Calculated properties

amorphous TiO2 film surface with an areal OH density of 4.1/nm², reaction O-[C5H13O2Si]* + HfCl4 → O-HfCl3* + [C5H13O2Si]Cl* at a full inhibitor layer of trimethoxy(propyl)silane (bound by Si(nPr)(OMe)3 + H* → SiC5H13O2* + CH4O; 2.0 per nm²), 1.46 nm² cell by r²SCAN+rVV10 (remark: one patch of a glass that a learned potential made) → reacting Si-Cl distance at the transition state 2.23 Å, reacting Hf-O distance at the transition state 2.06 Å, reacting Si-O distance at the transition state 2.16 Å, reacting Hf-Cl distance at the transition state 2.57 Å
amorphous SiO2 film surface with an areal OH density of 4.1/nm², reaction O-[C4H12NSi]* + HfCp2Cl2 → O-Hf(C5H5)2Cl* + [C4H12NSi]Cl (HfCp2Cl2 = dichlorobis(cyclopentadienyl)hafnium) at a full inhibitor layer of bis(dimethylamino)dimethylsilane (bound by SiMe2(NMe2)2 + H* → SiC4H12N* + C2H7N; 2.1 per nm²), 1.45 nm² cell by r²SCAN+rVV10 (remark: one patch of a glass that a learned potential made; the slab has a lower form) → reacting Si-Cl distance at the transition state 2.31 Å, reacting Hf-O distance at the transition state 2.73 Å, reacting Si-O distance at the transition state 2.25 Å, reacting Hf-Cl distance at the transition state 2.62 Å
amorphous Al2O3 film surface with an areal OH density of 7.2/nm², reaction O-[C3H9Si]* + MoO2Cl2 → O-MoO2Cl* + [C3H9Si]Cl at a full inhibitor layer of hexamethyldisilazane (bound by SiMe3(NHSiMe3) + H* → SiC3H9* + SiC3H11N; 2.7 per nm²), less one molecule per cell,, 1.11 nm² cell by r²SCAN+rVV10 (remark: one patch of a glass that a learned potential made; the slab has a lower form) → reacting Si-Cl distance at the transition state 2.38 Å, reacting Mo-O distance at the transition state 1.94 Å, reacting Si-O distance at the transition state 2.08 Å, reacting Mo-Cl distance at the transition state 2.56 Å
(0001) surface of β-Si3N4 with 6.0 OH and 6.0 NH groups per square nanometre, reaction O-[C3H9Si]* + MoCl5 → O-MoCl4* + [C3H9Si]Cl at a full inhibitor layer of (dimethylamino)trimethylsilane (bound by SiMe3(NMe2) + H* → SiC3H9* + C2H7N; 2.0 per nm²), less one molecule per cell,, 1.50 nm² cell by r²SCAN+rVV10 (remark: an unconfirmed saddle; the slab has a lower form) → reacting Si-Cl distance at the transition state 2.24 Å, reacting Mo-O distance at the transition state 5.67 Å, reacting Si-O distance at the transition state 2.84 Å, reacting Mo-Cl distance at the transition state 2.62 Å